Calculated properties

With PBEsol, we obtain for LuYIn4Ga2 [Pmm2] (+2% (001) biaxial strain) a lattice constant a of 4.458 Å, a lattice constant b of 4.539 Å, a lattice constant c of 8.768 Å, a density of 8.074 g/cm³, a mean distance to the nearest neighbour of 3.098 Å and a shortest distance from Y to its first shell of neighbours of 3.078 Å.

With PBEsol, we obtain for MnFe2 [C2/m] a lattice constant a of 7.751 Å, a lattice constant b of 3.457 Å, a lattice constant c of 2.462 Å, a density of 8.787 g/cm³, a mean distance to the nearest neighbour of 2.428 Å and a β of the conventional cell of 107.3 °.

With PBE, we obtain for Pb2MgMoO6 [I4/m] (-3% (001) biaxial strain) a lattice constant a of 5.477 Å, a lattice constant c of 8.398 Å, a density of 8.315 g/cm³, a mean distance to the nearest neighbour of 2.078 Å, a shortest distance from Mo to its first shell of neighbours of 1.911 Å and a longest distance from Mo to its first shell of neighbours of 1.980 Å.

Calculations on NbO2F [P4/mmm] with r²SCAN yield a lattice constant a of 3.853 Å, a lattice constant c of 4.088 Å, a density of 3.938 g/cm³ and a mean distance to the nearest neighbour of 1.956 Å. In experiments on NbO2F (Pm-3m), the density is 4 g/cm³.